{"formula": "Gd2CBr", "sg": "R-3m", "xc": "PBEsol with Hubbard-I f levels", "computed energy gap within Hubbard-I (either gapless or with a 4f level as a gap edge) [eV]": 0.0}